Calculated properties

Within RPBE ΔSCF on r²SCAN+rVV10 geometries, a surface Ru atom (bonded to O and 9 Ru, and to Cl of the adsorbate; 1.1 Å below the adsorbate-free surface's top heavy atom) beside intact adsorbed TiCl4 on Ru(0001), with a quarter layer of O in hcp hollows (2×2) (coverage 0.99 per nm²) (remark: its lab check passed, but had no case like this; partly dissociated, with a bond stretched by over 18%; at best metastable, as a reacted form is lower; a bond of the surface opens) is found to have a core-level Ru 3d5/2 binding energy (from the Fermi level, calibrated to one measured line) of 280.04 eV and a core-level Ru 3d5/2 binding-energy shift (relative to the substrate's own line) of 0.04 eV.
The reaction CoCp2 → C10H9Co* + H* (by C-H scission; CoCp2 = bis(cyclopentadienyl)cobalt) at a full inhibitor layer of acetylacetone (enol) (bound by Hacac → C5H7O2* + ½ H2; 2.7 per nm²) on bare Co(0001) (1.47 nm² cell, gas at 10 Pa) was studied in transition-state theory on rev-vdW-DF2//r²SCAN+rVV10 (remark: not checked against measurements; the inhibitors move aside, over an unknown barrier; with estimated vibrations), where its Arrhenius activation energy of the reaction from the adsorbed state (250 °C) equals 2.34 eV, its log10 of the rate constant of the reaction from the adsorbed state in s⁻¹ (250 °C) equals -11.4 and its log10 of the reaction probability per collision (250 °C) equals -23.3.
Within PBE0-D3(BJ)/SMD//B3LYP-D4, the cleavage of the B–O bond in the borosilicate glass model cluster B(OH)F-OSi(OH)3 by aqueous H3PO4 (3 additional explicit water molecules, 1 M etchant, associative mechanism) (remark: this method missed its lab check) is found to have a Gibbs energy barrier at 25 °C (largest rise from the reactants or any minimum reached first) of 47.7 kJ/mol and a log10 of the Eyring rate per bond in s⁻¹ (25 °C, 1 mol/L of etchant) of 4.4.
rutile TiO2 with 1 Mg for Ti and 1 O vacancy in 8 formula units (lowest arrangement found, (110) film clamped to the lattice of RuO2, space group P1, the ideal rutile cell's axes a ≤ b) was studied in PBEsol on r²SCAN+rVV10 geometries (remark: not checked against measurements; for one orientation of the dopants), where its mean Born effective charge of Mg along a equals 2.36 e, its mean Born effective charge of Mg along b equals 2.38 e, its mean Born effective charge of Mg along c equals 2.33 e, its mean Born effective charge of Ti along a equals 5.65 e, its mean Born effective charge of Ti along b equals 5.70 e and its mean Born effective charge of Ti along c equals 6.28 e.
Within HSE06 on r²SCAN+rVV10 geometries, aluminum-doped TiO2 anatase (2 Al in place of titanium and 1 vacant oxygen site in 8 formula units) (lowest-energy configuration found, relaxed to zero stress, space group P-1) (remark: not checked against measurements; the anatase cell is partly reconstructed; a lower form of the anatase cell exists) is found to have a computed band gap of 4.42 eV.
Within ωB97M-V//PBE0-D3(BJ), the gas-phase reaction BF3(C2H4) → BF3 + C2H4 (remark: this method missed its lab check; a ligand is only loosely held) is found to have a bond dissociation enthalpy at 298 K of 11.1 kJ/mol, a Gibbs energy of reaction at 298 K and 1 bar of -19 kJ/mol, a Gibbs energy of reaction at 500 K and 1 bar of -41 kJ/mol and a Gibbs energy of reaction at 700 K and 1 bar of -64 kJ/mol.
Within B3LYP-D4/C-PCM with no outer waters, aqueous [MoOCl2(OH)(H2O)2] (distorted octahedral, doublet) is found to have a highest harmonic wavenumber of 3828 cm-1.
the Al adatom on fcc Al(110) (ideal cut) was studied in RPBE (remark: not checked against measurements; this ideal face wouldn't be stable in equilibrium), where its formation energy (against the bulk) equals 0.00 eV.
Within transition-state theory on rev-vdW-DF2//r²SCAN+rVV10, the etch step (*O)2SiF2 + CF2(g) → (*O)SiF2-CF2-*O (CF2 inserting into the Si-O back bond) on α-quartz SiO2(0001) surface with 9.7 geminal OH groups per nm² (computational cell spanning 1.44 nm² in the surface plane) (remark: r2SCAN+rVV10 missed its lab check on barriers; a higher saddle may lie on the way) is found to have a log10 of the rate of crossing the barrier in s⁻¹ (from the gas at 1 Torr, per free site, 25 °C) of -12.5, a log10 of the rate of crossing the barrier in s⁻¹ (from the gas at 1 Torr, per free site, 250 °C) of -7.0, a log10 of the rate of crossing the barrier in s⁻¹ (from the gas at 1 Torr, per free site, 600 °C) of -4.0, a log10 of the rate constant of crossing the barrier in s⁻¹ (from the adsorbed state, 25 °C) of -8.3, a log10 of the rate constant of crossing the barrier in s⁻¹ (from the adsorbed state, 250 °C) of -0.2 and a log10 of the rate constant of crossing the barrier in s⁻¹ (from the adsorbed state, 600 °C) of 4.1.
polar orthorhombic (space group No. 29) Hf0.5Zr0.5O2 co-substituted with Y (6.25% of cation sites) and Sc (6.25% of cation sites) plus compensating O-site vacancies (3.12% of O sites) (zero pressure, one Hf14Zr14Y2Sc2O62 SQS) was studied in PBEsol (remark: not checked against measurements; the polar phase is strongly distorted), where its lattice constant a equals 5.195 Å, its lattice constant b equals 5.071 Å and its lattice constant c equals 5.091 Å.
The reaction SiHCl3(g) → SiHCl2* + Cl* (dissociative adsorption) at neighbouring atoms of two dimers in one row (bare Ge and bare Ge) on otherwise hydrogen-terminated Si(001) 2x1 surface (cell cross-section 2.36 nm² parallel to the surface) was studied in r²SCAN+rVV10, where its length of the new Si-Ge bond in the product equals 2.38 Å and its length of the new Cl-Ge bond in the product equals 2.20 Å.
Within r²SCAN-D4//ωB97X-D3(BJ), the PdF2 + F⁺ + 2e⁻ channel in the electron ionization of gas-phase PdF3 (remark: not checked against measurements; a ground state's spin is unsure) is found to have a thermochemical threshold energy at 0 K of 19.91 eV.